First-principles data

* Au2ClI [R-3m]: RPBE E$_{f}$ 0.19 eV/atom